Simulation summary

* HfTi5Nb2N8 (I4/mmm), V substituting for Ti (site 1 of 2), 1 in 10: HSE06 (remark: doubtful: the cell isn't fully relaxed) energy of substitution 0.68 eV
* K3Ag2F7 (Ccce), neutral Ag vacancy (V_Ag), supercell size: 24 atoms: MS-B86bl density of states N(E) averaged over approximately EF ± 0.4 eV 0.357 states/eV per atom
* BaSr4La (Amm2): vdW-DF-C09 calculated energy band gap 0.00 eV
* BaBiBO4 (P-1), neutral B vacancy, 28-atom cell: LDA (remark: doubtful) calculated maximum gap around the Fermi energy 1.457 eV
* SrMg4 (101) surface (I4/m), slab thickness = 12.8 Å: HSE06 density of states N(E) averaged over approximately EF ± 0.2 eV 0.446 states/eV per atom
* rock-salt CaO, Ge on the O site (Ge_O), 3.7% Ge doping: TM calculated maximum gap around the Fermi energy 1.387 eV, calculated ε(lowest unoccupied) − ε(highest occupied) 0.000 eV [experiment: undoped CaO (Fm-3m): band gap 6.9 eV (direct, optical)]
* RbTmO2 (11-20) surface (R-3m), slab thickness = 3.4 Å: mBEEF (remark: doubtful: it includes the strain energy of another functional's geometry) specific surface energy 0.65 J/m2
* Al4PAs2Sb (Amm2): r2SCAN lattice parameter a 4.065 angstrom, length of lattice vector b 8.145 angstrom, c-axis length 11.51 angstrom